Simulation summary

Task: estimate the GGA-PBEsol result for the polar o-phase of ZrO$_{2}$ (Pca2_1) with Si substituting 3.12% of the cations and 1.56% of the O sites left vacant without charge compensation (zero stress, single Zr$_{31}$SiO$_{63}$ SQS, single domain, axis 1 ∥ long axis, axis 3 ∥ P (fluorite reference)) (remark: not checked against measurements).
Answer: second-order elastic constant C44 78 GPa, second-order elastic constant C55 76 GPa and second-order elastic constant C66 110 GPa